r²SCAN gives PdPt3As (Cmcm) a number of 4d electrons per palladium atom in filled states of 9.2, a Pd 4d-band center vs. E_F (occupied states) of -2.95 eV, a number of 5d electrons per platinum atom in filled states of 9.0, a Pt 5d-band center vs. E_F (occupied states) of -3.28 eV, a number of 4s electrons per arsenic atom in filled states of 1.6 and an As 4s-band center vs. E_F (occupied states) of -12.78 eV.